DFT results

With PBE0, we obtain for a nearest-neighbor Cuᵢ–In_Hf pair in m-HfO₂ (remark: the host may rearrange around In_Hf–Cu_i(-2)) an association energy for (In_Hf-Cuᵢ)⁻² from In_Hf⁻¹ + Cuᵢ⁻¹ (isolated defects minus complex) of 0.15 eV.
With HSE06, we obtain for a nearest-neighbor V_La–Sr_La pair in rhombohedral LaAlO₃ (R-3c) (remark: Sr_La–v_La(0) has rearranged away from the named sites; the host may rearrange around Sr_La–v_La(0)) an association energy for (Sr_La-V_La)⁰ from Sr_La⁻¹ + V_La⁺¹ (isolated defects minus complex) of 1.00 eV.
Calculations on a nearest-neighbor N_O–Ge_La pair in hexagonal La₂O₃ with HSE06 (remark: Ge_La–N_O(+6) may not be converged; the host may rearrange around N_O(+5); N_O(+5) may not be converged) yield an association energy for (Ge_La-N_O)⁺⁶ from Ge_La⁺¹ + N_O⁺⁵ (isolated defects minus complex) of 0.85 eV.
Calculations on a nearest-neighbor Nb_Zr–Cl_O pair in monoclinic ZrO₂ (P2₁/c) with PBE0 yield an association energy for (Cl_O-Nb_Zr)⁺² from Cl_O⁺¹ + Nb_Zr⁺¹ (isolated defects minus complex) of -0.17 eV, an association energy for (Cl_O-Nb_Zr)⁺¹ from Cl_O⁺¹ + Nb_Zr⁰ (isolated defects minus complex) of 0.23 eV, an association energy for (Cl_O-Nb_Zr)⁰ from Cl_O⁺¹ + Nb_Zr⁻¹ (isolated defects minus complex) of 0.73 eV, an association energy for (Cl_O-Nb_Zr)⁻¹ from Cl_O⁰ + Nb_Zr⁻¹ (isolated defects minus complex) of 0.58 eV and an association energy for (Cl_O-Nb_Zr)⁻² from Cl_O⁻¹ + Nb_Zr⁻¹ (isolated defects minus complex) of 0.62 eV.
With HSE06, we obtain for Mg on C's site next to S on C's site in C (Fd-3m) an association energy for Fermi energy at the valence band edge (isolated defects minus complex) of 1.15 eV, an association energy for Fermi energy at mid-gap (isolated defects minus complex) of 5.66 eV, an association energy for Fermi energy at the conduction band edge (isolated defects minus complex) of 1.77 eV and an association energy for neutral defects (isolated defects minus complex) of 7.33 eV.
With r2SCAN, we obtain for a nearest-neighbor Zn_Ga–Li_Ga pair in hexagonal GaN an association energy for (Li_Ga-Zn_Ga)⁻¹ from Li_Ga⁰ + Zn_Ga⁻¹ (isolated defects minus complex) of 0.20 eV, an association energy for (Li_Ga-Zn_Ga)⁻² from Li_Ga⁻¹ + Zn_Ga⁻¹ (isolated defects minus complex) of -0.14 eV and an association energy for (Li_Ga-Zn_Ga)⁻³ from Li_Ga⁻² + Zn_Ga⁻¹ (isolated defects minus complex) of -0.97 eV.
Calculations on Ga on Si's site next to interstitial Cu in alpha-quartz SiO2 (P3221) with PBE0 yield an association energy for (Ga_Si-Cuᵢ)⁺¹ from Ga_Si⁰ + Cuᵢ⁺¹ (isolated defects minus complex) of 2.82 eV and an association energy for (Ga_Si-Cuᵢ)⁰ from Ga_Si⁻¹ + Cuᵢ⁺¹ (isolated defects minus complex) of 1.48 eV.
With HSE06, we obtain for a nearest-neighbor S_P–O_P pair in zinc-blende InP (F-43m) (remark: the host may rearrange around O_P–S_P(0)) an association energy for Fermi energy at the conduction band edge (isolated defects minus complex) of 0.52 eV and an association energy for neutral defects (isolated defects minus complex) of 0.52 eV.
Calculations on Ge on In's site next to N on O's site in bixbyite In2O3 (Ia-3) with PBE0 (remark: the host may rearrange around Ge_In–N_O(+5); Ge_In–N_O(+5) may not be converged) yield an association energy for (Ge_In-N_O)⁺⁵ from Ge_In⁺¹ + N_O⁺⁴ (isolated defects minus complex) of -0.92 eV.
With HSE06, we obtain for a nearest-neighbor V_O–Ta_Hf pair in ordered Hf₀.₅Zr₀.₅O₂ (Pc) (an ordered alloy) (remark: some electrons of Ta_Hf–v_O(-5) may be the host's own; Ta_Hf–v_O(-5) may not be converged; some electrons of Ta_Hf(-4) may be the host's own) an association energy for Fermi energy at the conduction band edge (isolated defects minus complex) of 0.44 eV.
Calculations on a nearest-neighbor Ge_Al–C_Al pair in corundum (Al₂O₃) with r2SCAN yield an association energy for (C_Al-Ge_Al)⁺² from C_Al⁺¹ + Ge_Al⁺¹ (isolated defects minus complex) of 0.48 eV, an association energy for (C_Al-Ge_Al)⁺¹ from C_Al⁰ + Ge_Al⁺¹ (isolated defects minus complex) of 0.80 eV and an association energy for (C_Al-Ge_Al)⁰ from C_Al⁻¹ + Ge_Al⁺¹ (isolated defects minus complex) of 1.10 eV.
With HSE06, we obtain for a nearest-neighbor O_N–B_Si pair in beta-Si₃N₄ (P6₃/m) an association energy for Fermi energy at the valence band edge (isolated defects minus complex) of 1.11 eV and an association energy for Fermi energy at mid-gap (isolated defects minus complex) of 1.91 eV.
Calculations on Be on Ga's site next to Zn on Ga's site in zinc-blende GaSb (F-43m) with HSE06 yield an association energy for (Be_Ga-Zn_Ga)⁻² from Be_Ga⁻¹ + Zn_Ga⁻¹ (isolated defects minus complex) of -0.23 eV.
Calculations on a nearest-neighbor Y_Ca–O_F pair in cubic CaF₂ with PBE0 (remark: the host may rearrange around O_F–Y_Ca(+2); the host may rearrange around O_F(+1)) yield an association energy for (O_F-Y_Ca)⁺² from O_F⁺¹ + Y_Ca⁺¹ (isolated defects minus complex) of -0.45 eV.
With PBE0, we obtain for a nearest-neighbor Hf_Ge–Al_Ge pair in alpha-quartz GeO₂ (remark: the host may rearrange around Al_Ge–Hf_Ge(+1)) an association energy for (Al_Ge-Hf_Ge)⁺¹ from Al_Ge⁺¹ + Hf_Ge⁰ (isolated defects minus complex) of 0.08 eV.
With PBE0, we obtain for a nearest-neighbor Ti_Ga–Ge_Ga pair in monoclinic Ga₂O₃ an association energy for (Ge_Ga-Ti_Ga)⁺² from Ge_Ga⁺¹ + Ti_Ga⁺¹ (isolated defects minus complex) of -0.30 eV and an association energy for (Ge_Ga-Ti_Ga)⁺¹ from Ge_Ga⁺¹ + Ti_Ga⁰ (isolated defects minus complex) of 0.04 eV.